First-principles data

With HSE06 hybrid DFT, we obtain for near-interfacial arsenic vacancy in the Al2O3/In0.5Ga0.5As(110) system (7.1 Å deep in In0.5Ga0.5As, measured from interface 1 (upper (110) face of In0.5Ga0.5As against Al2O3), 2 Ga + 2 In neighbours) (remark: one site in one model; shallow levels aren't counted) a stable charge across the gap of In0.5Ga0.5As of 1 e.